With an independent-particle absorption spectrum (r2SCAN, shifted to HSE06's gap), we obtain for zircon-type HfSiO<sub>4</sub> (gap: HSE06, wavelength: 266, thickness: 500) a theoretical energy of the absorption threshold above the fundamental gap of 0.39 eV, a RI at 266 nm of 1.98 and a birefringence value (Δn) at λ = 266 nm of 0.058.